Within r²SCAN molecular dynamics, the recoil ejection of As from the surface of GaAs(100)-(2×2), ending in As-S pairs (kick along the outward normal to the As atom, which has 2 As-Ga and 1 As-S bonds to the surface and is outermost, 1.28 nm² cell at 0 K, one trajectory after a recoil of 6.679 eV) is found to have a max. As restoring force of 3.84 eV/Å, a displacement of As along the outward surface normal at the maximum restoring force of 1.10 Å, an ejection angle from the surface normal as the As clears the surface of 58 degrees, an in-plane E_k of the As recoil as it escapes the surface of 0.32 eV, a kinetic energy of the substrate when As clears the surface of 0.81 eV and a maximum slab-atom displacement d_max as the As clears the surface of 1.27 Å.